dissociation of adsorbed SiHCl2 into adsorbed SiCl2 and H on Mo(110) / harmonic transition-state theory on RPBE//rev-vdW-DF2 (remark: further bonds break past the saddle) / log10(k1/s⁻¹), forward step, T = 200 °C 12.7 / log10(k1/s⁻¹), forward step, T = 300 °C 12.8 / log10(k1/s⁻¹), forward step, T = 400 °C 13.0 / common logarithm of the rate constant of the back reaction in s⁻¹ per site, at 300 °C and unit coverages 12.5
surface reaction NH2(a) → NH(a) + H(a) on Ru(0001) at a pre-existing NH coverage of 9.8 nm⁻², A = 1.02 nm² / harmonic transition-state theory on rev-vdW-DF2 (remark: this method missed its lab check on clean surfaces' barriers; the layer rearranges into a higher form than its reference, and a lower one may exist; the barrier may be too high, as the path starts above the reactants' lowest state) / log10(k1/s⁻¹), forward step, T = 200 °C 2.8 / log10(k1/s⁻¹), forward step, T = 300 °C 4.6 / log10(k1/s⁻¹), forward step, T = 400 °C 5.9
the reaction CH3CNCH3* → CH3CNCH2* + H* on Al/Ir-terminated IrAl(110) / harmonic transition-state theory on rev-vdW-DF2 (remark: this method missed its lab check on barriers; a stray imaginary mode, so a lower structure may lie near) / log10(k1/s⁻¹), forward step, T = 200 °C 2.1 / log10(k1/s⁻¹), forward step, T = 300 °C 4.0 / log10(k1/s⁻¹), forward step, T = 400 °C 5.4 / common logarithm of the rate constant of the back reaction in s⁻¹ per site, at 300 °C and unit coverages 7.0
reaction AlH(CH3)2F* → AlH(CH3)F* + CH3* on Al-terminated γ-TiAl(110) / harmonic transition-state theory on rev-vdW-DF2 (remark: this method missed its lab check on barriers; further bonds break past the saddle) / log10(k1/s⁻¹), forward step, T = 200 °C 9.0 / log10(k1/s⁻¹), forward step, T = 300 °C 9.4 / log10(k1/s⁻¹), forward step, T = 400 °C 9.6 / common logarithm of the rate constant of the back reaction in s⁻¹ per site, at 300 °C and unit coverages 8.7
C2H4 + O → CH2CH + OH reaction with all species adsorbed on W(110) / harmonic transition-state theory on rev-vdW-DF2 (remark: this method missed its lab check on barriers) / log10(kf/s⁻¹) at 200 °C, per site at unit coverages -0.9 / log10(kf/s⁻¹) at 300 °C, per site at unit coverages 1.6 / log10(kf/s⁻¹) at 400 °C, per site at unit coverages 3.3 / common logarithm of the rate constant of the back reaction in s⁻¹ per site, at 300 °C and unit coverages 6.9
reaction SiH2SiH2* → 2 SiH2* on Co/Si-terminated CoSi(100) precovered with 12.8 Si per nm², A = 1.17 nm² / harmonic transition-state theory on r²SCAN+rVV10//rev-vdW-DF2 (remark: the same calculation in rev-vdW-DF2 missed its lab check on clean surfaces' barriers; the surface itself rearranges; the slab's lower magnetic state isn't used) / log10(k1/s⁻¹), forward step, T = 200 °C 0.9 / log10(k1/s⁻¹), forward step, T = 300 °C 3.1 / log10(k1/s⁻¹), forward step, T = 400 °C 4.6
reaction Ti(N(CH3)2)N* → TiN* + N(CH3)2* on N/Ti-terminated TiN(100) / harmonic transition-state theory on rev-vdW-DF2 (remark: this method missed its lab check on barriers) / log10(k1/s⁻¹), forward step, T = 200 °C -6.6 / log10(k1/s⁻¹), forward step, T = 300 °C -3.2 / log10(k1/s⁻¹), forward step, T = 400 °C -0.8 / common logarithm of the rate constant of the back reaction in s⁻¹ per site, at 300 °C and unit coverages 6.9
bond-breaking step that turns adsorbed SiHI2 into adsorbed SiI2 plus hydrogen adatom on Co/Si-terminated CoSi2(110) / harmonic transition-state theory on optB88-vdW//rev-vdW-DF2 (remark: the same calculation in rev-vdW-DF2 missed its lab check on barriers) / log10(k1/s⁻¹), forward step, T = 200 °C 10.7 / log10(k1/s⁻¹), forward step, T = 300 °C 11.1 / log10(k1/s⁻¹), forward step, T = 400 °C 11.4
reaction MoF6* + SiH3* → MoF5* + SiH3F* on Si-terminated hexagonal MoSi2(10-11) / harmonic transition-state theory on rev-vdW-DF2 (remark: this method missed its lab check on barriers; the surface itself rearranges; only an estimate, as no saddle converged; further bonds break past the saddle) / log10(kf/s⁻¹) at 200 °C, per site at unit coverages -5.9 / log10(kf/s⁻¹) at 300 °C, per site at unit coverages -2.7 / log10(kf/s⁻¹) at 400 °C, per site at unit coverages -0.4 / common logarithm of the rate constant of the back reaction in s⁻¹ per site, at 300 °C and unit coverages -4.7
the reaction CHNH2* → CNH2* + H* on Rh(111) / harmonic transition-state theory on r²SCAN+rVV10//rev-vdW-DF2 (remark: the same calculation in rev-vdW-DF2 missed its lab check on barriers; the slab's lower magnetic state isn't used) / log10(k1/s⁻¹), forward step, T = 200 °C 10.4 / log10(k1/s⁻¹), forward step, T = 300 °C 11.1 / log10(k1/s⁻¹), forward step, T = 400 °C 11.6 / common logarithm of the rate constant of the back reaction in s⁻¹ per site, at 300 °C and unit coverages 3.7
the reaction Ta(NH3)F5* → TaF5* + NH3* on N-terminated ε-TaN(10-11) / harmonic transition-state theory on RPBE//rev-vdW-DF2 (remark: the barrier may be far too high, as the path may not begin at the reactant's lowest pose) / log10(k1/s⁻¹), forward step, T = 200 °C 2.3 / log10(k1/s⁻¹), forward step, T = 300 °C 4.4 / log10(k1/s⁻¹), forward step, T = 400 °C 5.8 / common logarithm of the rate constant of the back reaction in s⁻¹ per site, at 300 °C and unit coverages -0.9
reaction Ru(acac)2* → Ru(acac)* + acac* on Al-terminated RuAl(100), acac: acetylacetonate / harmonic transition-state theory on optB88-vdW//rev-vdW-DF2 (remark: the same calculation in rev-vdW-DF2 missed its lab check on barriers) / log10(k1/s⁻¹), forward step, T = 200 °C 4.1 / log10(k1/s⁻¹), forward step, T = 300 °C 5.7 / log10(k1/s⁻¹), forward step, T = 400 °C 6.9 / common logarithm of the rate constant of the back reaction in s⁻¹ per site, at 300 °C and unit coverages 8.8
surface reaction CH3NCH_ads → CH3N_ads + CH_ads at the Al/Co-terminated (110) surface of CoAl / harmonic transition-state theory on rev-vdW-DF2 (remark: this method missed its lab check on barriers) / log10(k1/s⁻¹), forward step, T = 200 °C 2.2 / log10(k1/s⁻¹), forward step, T = 300 °C 4.2 / log10(k1/s⁻¹), forward step, T = 400 °C 5.5 / common logarithm of the rate constant of the back reaction in s⁻¹ per site, at 300 °C and unit coverages 1.8
reaction Ir(C2H4)2(Cp)* → Ir(cyclo[CCHCHCHCH])(C2H4)2* + H* on Ir(211) precovered with 5.5 H per nm², A = 1.82 nm² / harmonic transition-state theory on r²SCAN+rVV10//rev-vdW-DF2 (remark: the same calculation in rev-vdW-DF2 missed its lab check on clean surfaces' barriers; may be too fast, as any rise to the separated fragments isn't counted) / log10(k1/s⁻¹), forward step, T = 200 °C 5.5 / log10(k1/s⁻¹), forward step, T = 300 °C 7.0 / log10(k1/s⁻¹), forward step, T = 400 °C 8.0 / log10(reaction probability per collision from the gas) at 300 °C, site blocking by the layer ignored 0.0
splitting of CHNH* into CH* and NH* on the TaSi2(10-12) surface with silicon as the outermost layer / harmonic transition-state theory on r²SCAN+rVV10//rev-vdW-DF2 (remark: the same calculation in rev-vdW-DF2 missed its lab check on barriers) / log10(k1/s⁻¹), forward step, T = 200 °C 7.6 / log10(k1/s⁻¹), forward step, T = 300 °C 8.6 / log10(k1/s⁻¹), forward step, T = 400 °C 9.3
the reaction CH2CH* → C2H2* + H* on Al/Rh-terminated RhAl(110) / harmonic transition-state theory on RPBE//rev-vdW-DF2 / log10(k1/s⁻¹), forward step, T = 200 °C 5.5 / log10(k1/s⁻¹), forward step, T = 300 °C 6.8 / log10(k1/s⁻¹), forward step, T = 400 °C 7.7 / common logarithm of the rate constant of the back reaction in s⁻¹ per site, at 300 °C and unit coverages 3.4
SiI2CH2CHCH2* dissociation to SiICH2CHCH2* + I* on Si-terminated PtSi(011) (cell axes ordered b < a < c) / harmonic transition-state theory on rev-vdW-DF2 (remark: this method missed its lab check on barriers) / log10(k1/s⁻¹), forward step, T = 200 °C 10.9 / log10(k1/s⁻¹), forward step, T = 300 °C 11.2 / log10(k1/s⁻¹), forward step, T = 400 °C 11.4 / common logarithm of the rate constant of the back reaction in s⁻¹ per site, at 300 °C and unit coverages 8.0
reaction HiPr-amd* → iPr-amd* + H* on Ni-terminated δ-Ni2Si(100) (axes b < a < c), HiPr-amd: N,N'-diisopropylacetamidine, iPr-amd: N,N'-diisopropylacetamidinate / harmonic transition-state theory on rev-vdW-DF2 (remark: this method missed its lab check on barriers) / log10(k1/s⁻¹), forward step, T = 200 °C 3.3 / log10(k1/s⁻¹), forward step, T = 300 °C 5.1 / log10(k1/s⁻¹), forward step, T = 400 °C 6.4 / common logarithm of the rate constant of the back reaction in s⁻¹ per site, at 300 °C and unit coverages 3.8 / log10 of the reactive sticking coefficient at 300 °C 0.0
reaction Ti(N(CH3)2)3(Cp)* → Ti(N(CH3)2)2(Cp)* + N(CH3)2* on Si-terminated C49-TiSi2(021) (axes a < c < b) / harmonic transition-state theory on r²SCAN+rVV10//rev-vdW-DF2 (remark: the same calculation in rev-vdW-DF2 missed its lab check on barriers) / log10(k1/s⁻¹), forward step, T = 200 °C 3.8 / log10(k1/s⁻¹), forward step, T = 300 °C 5.0 / log10(k1/s⁻¹), forward step, T = 400 °C 5.8 / common logarithm of the rate constant of the back reaction in s⁻¹ per site, at 300 °C and unit coverages -8.2 / log10 of the reactive sticking coefficient at 300 °C -4.3
dissociation of adsorbed Ni(CH2CHCH2) into Ni* and CH2CHCH2* on Ni/Si-terminated NiSi(111) / harmonic transition-state theory on r²SCAN+rVV10//rev-vdW-DF2 (remark: the same calculation in rev-vdW-DF2 missed its lab check on barriers; the saddle has no imaginary mode on a rigid slab) / log10(k1/s⁻¹), forward step, T = 200 °C 2.5 / log10(k1/s⁻¹), forward step, T = 300 °C 4.3 / log10(k1/s⁻¹), forward step, T = 400 °C 5.5 / common logarithm of the rate constant of the back reaction in s⁻¹ per site, at 300 °C and unit coverages -0.9
dissociation of adsorbed CH2C(C)OH into adsorbed CHC(C)OH and H on Cu(111) / harmonic transition-state theory on optB88-vdW//rev-vdW-DF2 (remark: the same calculation in rev-vdW-DF2 missed its lab check on barriers) / log10(k1/s⁻¹), forward step, T = 200 °C -2.4 / log10(k1/s⁻¹), forward step, T = 300 °C 0.2 / log10(k1/s⁻¹), forward step, T = 400 °C 2.0 / common logarithm of the rate constant of the back reaction in s⁻¹ per site, at 300 °C and unit coverages 7.4
the reaction C2H2* → CHC* + H* on Al/Ni-terminated NiAl(110) / harmonic transition-state theory on optB88-vdW//rev-vdW-DF2 (remark: the same calculation in rev-vdW-DF2 missed its lab check on barriers) / log10(k1/s⁻¹), forward step, T = 200 °C -0.7 / log10(k1/s⁻¹), forward step, T = 300 °C 1.8 / log10(k1/s⁻¹), forward step, T = 400 °C 3.5 / common logarithm of the rate constant of the back reaction in s⁻¹ per site, at 300 °C and unit coverages 4.7 / log10 of the reactive sticking coefficient at 300 °C 0.0